Simulation summary

| crystal | symmetry | system | theory | remark | result |
|---|---|---|---|---|---|
| tetragonal ordered Zr$_{0.5}$Ti$_{0.5}$CoSb | #115 | - | r2SCAN | - | m$_{h}$* (harmonic average over directions) 1.123 m_e; mixing enthalpy with respect to F$\bar{4}$3m TiCoSb and F$\bar{4}$3m ZrCoSb 18.99 meV/atom |
| monoclinic Ni$_{3}$Al$_{4}$(001) | #12 | d$_{slab}$ = 13.7 Å | PBEsol | doubtful: it includes the strain energy of another functional's geometry | surface formation energy 1.74 J m⁻² |